[r2SCAN on HSE06 geometries] quartz (silica) (P3_221), magnesium–carbon complex (MgSi–CO), charge 0, spin 1, about C1 symmetry, nucleus: O with 2 Si at 1.61 to 1.62 Å, 3.09 Å from the atom with the most spin (remark: the ground state is unsure; in a test radical the isotropic part was over 25% off the all-electron value): isotropic hyperfine parameter a for ¹⁷O = -6.09 MHz, anisotropic ¹⁷O hyperfine coupling constant b (A∥ = a + 2b) = -1.15 MHz
[PBEsol on HSE06 geometries] hafnium oxide (HfO2) (Pca2_1), nitrogen atom occupying an oxygen lattice site (NO), charge +2, spin 1/2, on the O site with 3 Hf at a mean 2.10 Å, about C1 symmetry, nucleus: O with 3 Hf at 2.05 to 2.14 Å, 2.54 Å from the atom with the most spin (remark: the electron may be partly the host's own): isotropic hyperfine parameter a for ¹⁷O = -9.05 MHz, anisotropic ¹⁷O hyperfine coupling constant b (A∥ = a + 2b) = -7.78 MHz, electric quadrupole interaction constant eQV_zz/h of O-17 = 1.46 MHz, site spin magnetisation (Voronoi-cell integration) = 0.049 electrons